interstitial H in amorphous In-Mg-Zn oxide (In:Mg:Zn = 3:1:2), charge -1, with H bonded to In at 1.77 Å, Zn at 2.05 Å, In at 2.38 Å, and 2.36 Å from the nearest O by r²SCAN (remark: a learned potential made the glass; this method's wavenumbers just missed their lab check) => highest harmonic wavenumber of H 1644 cm-1, Bader net charge on hydrogen -0.44 e
interstitial hydrogen in amorphous indium–gallium–tin–zinc oxide, In:Ga:Sn:Zn = 2:1:1:2, H attached to Ga at a distance of 1.65 Å, q = -1, no O closer to H than the one at 2.46 Å by r²SCAN (remark: a learned potential made the glass; this method's wavenumbers just missed their lab check) => highest harmonic wavenumber of H 1552 cm-1, Bader net charge on hydrogen -0.47 e
hydrogen interstitial defect in amorphous In-Sn-Zn oxide of metal composition In:Sn:Zn = 4:1:1, q = -1, d(H–In) = 2.02 Å, 2.06 Å, d_min(H···O) = 2.63 Å by r²SCAN (remark: a learned potential made the glass; this method's wavenumbers just missed their lab check) => highest harmonic wavenumber of H 1034 cm-1, Bader net charge on hydrogen -0.50 e
one H sitting in an O vacancy of amorphous In-Sc oxide having In:Sc = 5:1, q = -1, d(H–In) = 1.82 Å, 2.07 Å, d_min(H···O) = 2.30 Å by r²SCAN (remark: a learned potential made the glass; this method's wavenumbers just missed their lab check) => highest harmonic wavenumber of H 1518 cm-1, Bader net charge on hydrogen -0.46 e
one H sitting in an O vacancy of amorphous Sn-Zn oxide having Sn:Zn = 1:2, q = +1, d(H–Zn) = 1.64 Å, 1.69 Å, d_min(H···O) = 2.49 Å by r²SCAN (remark: a learned potential made the glass; this method's wavenumbers just missed their lab check) => highest harmonic wavenumber of H 1717 cm-1, Bader net charge on hydrogen -0.41 e
single hydrogen atom at an oxygen vacancy site in amorphous In-Al-Zn oxide, cation ratio In:Al:Zn = 3:1:2, q = +1, d(H–In) = 1.91 Å, 2.20 Å, d_min(H···O) = 2.95 Å by r²SCAN (remark: a learned potential made the glass; this method's wavenumbers just missed their lab check) => highest harmonic wavenumber of H 1139 cm-1, Bader net charge on hydrogen -0.46 e
hydrogen interstitial defect in amorphous In-W-Zn oxide of metal composition In:W:Zn = 3:1:2, -1 charge state, H–Zn and H–In bond lengths 1.72 and 1.76 Å, shortest H···O distance 2.37 Å by r²SCAN (remark: a learned potential made the glass; this method's wavenumbers just missed their lab check) => highest harmonic wavenumber of H 1897 cm-1, Bader net charge on hydrogen -0.42 e
one H sitting in an O vacancy of amorphous Sn-Zn oxide having Sn:Zn = 1:1, -1 charge state, H–Zn and H–Sn bond lengths 1.62 and 1.85 Å, shortest H···O distance 2.56 Å by r²SCAN (remark: a learned potential made the glass; this method's wavenumbers just missed their lab check) => highest harmonic wavenumber of H 1790 cm-1, Bader net charge on hydrogen -0.41 e